DFT results

## Ge3Si (R-3m), +4.5% shear strain between [11-20] and [1-100]
PBE results
mean nearest-neighbour (NN) spacing: 2.422 Å
minimum distance from Ge to its nearest neighbors: 2.425 Å
largest Ge–ligand distance in the first coordination shell: 2.491 Å

## Cd2HgSeTe2 (P3m1)
HSEsol results
calculated E$_{g}$^dir: 0.582 eV

## La2YLuO6 (P3m1), -3% biaxial strain in the (0001) plane
r2SCAN results
remark: doubtful
harmonic mean of the directional hole effective masses: 1.987 m₀

## CuWO$_{3}$ (No. 221)
PET-OMat-S (machine-learned potential) results
average volume per atom: 12.3 A^3/atom

## V2Te3 (R-3), -1% biaxial strain in the (0001) plane
PET-OMat-S (machine-learned potential) results
strain energy: 1.121 meV/atom
⟨σ$_{∥}$⟩ (tension positive): -0.689 GPa

## Li$_{5}$PS$_{4}$Cl$_{2}$ (No. 38), +1% biaxial strain in the (001) plane
r2SCAN results
lattice parameter along the a axis: 7.236 Å
cell length b: 10.47 Å
lattice constant c: 5.900 Å
mass density: 1.967 g/cm³
mean nearest-neighbour (NN) spacing: 2.224 Å
minimum distance from S to its nearest neighbors: 2.051 Å

## 2H-tungsten ditelluride (No. 194)
optB88-vdW results
calculated band gap E$_{g}$: 0.83 eV
observed: WTe2 (1T'): band gap = 0.06 eV (monolayer, film, epitaxial, approximate, spin-orbit gap, STS and ARPES)

## PtAl$_{3}$ (No. 123)
PBE results
remark: without LO-TO splitting
top zone-centre optical mode: 296 cm-1

## MgAlLuO$_{4}$ (No. 107)
PBE results
harmonic mean of the directional hole effective masses: 1.196 m₀

## ZrNb$_{4}$C$_{2}$N$_{3}$ (No. 160), +0.8% biaxial strain in the (0001) plane
PET-MAD-S 1.6 (machine-learned potential) results
average volume per atom: 11.5 A^3/atom

## Nb2WMoSe8 (Imm2)
PBE+D3(BJ) results
formation energy from the elements: -0.72 eV atom⁻¹

## MgSnGe$_{2}$O$_{4}$ (No. 107)
r2SCAN+rVV10 results
remark: doubtful: it includes the strain energy of another functional's geometry
formation energy from the elements: -1.61 eV atom⁻¹

## ordered Zr$_{0.5}$Ti$_{0.5}$Si$_{2}$ (No. 22)
PBEsol results
DOS within ~0.2 eV of E$_{F}$: 0.364 states/eV per atom

## K2LiCrF6 (Fm-3m)
PBE+U results
max. atomic spin moment m$_{s}$: 2.900 μ_B

## Al$_{5}$InGa$_{2}$Sb$_{2}$As$_{6}$ (No. 6)
PBE+D4 results
remark: doubtful: it includes the strain energy of another functional's geometry
formation energy from the elements: -0.26 eV atom⁻¹

## MoRuN$_{2}$ (No. 156), at 5 GPa
PBEsol results
average volume per atom: 9.8 A^3/atom